First-principles data

## Cu₁₅O₁₂(AsO₄)₂ (space group P1)
r2SCAN results
net magnetic moment μ: 0.00 Bohr magnetons per atom

## SrCaRu2Os2As4 (space group C222)
r2SCAN results
net magnetic moment μ: 0.00 Bohr magnetons per atom

## CuIn₂GeO₆ (space group Pna2₁)
r2SCAN results
net magnetic moment μ: 0.00 Bohr magnetons per atom

## HfNbSi2 (space group P1)
r2SCAN results
net magnetic moment μ: 0.00 Bohr magnetons per atom

## Ti₄C (space group Pmn2₁)
r2SCAN results
net magnetic moment μ: 0.00 Bohr magnetons per atom

## Ba₅NiO₂ (space group P2₁/m)
r2SCAN results
net magnetic moment μ: 0.00 Bohr magnetons per atom

## Tl4ScOsO4F4 (space group Cmmm)
r²SCAN+rVV10 results
net magnetic moment μ: 0.00 Bohr magnetons per atom

## TaGa2Ge2 (space group Pn-3m)
r2SCAN results
net magnetic moment μ: 0.00 Bohr magnetons per atom

## ordered P₂Se₀.₇₅S₄.₂₅ (space group C2)
r2SCAN results
net magnetic moment μ: 0.00 Bohr magnetons per atom

## Hf₂NbFe (space group P4/nmm)
r2SCAN results
remark: the magnetic order is undecided
net magnetic moment μ: 0.21 Bohr magnetons per atom

## Cu₂CTe₃ (space group P2₁/m)
r²SCAN+rVV10 results
net magnetic moment μ: 0.00 Bohr magnetons per atom

## Al₂RhSe₅ (space group C2/m)
r2SCAN results
net magnetic moment μ: 0.00 Bohr magnetons per atom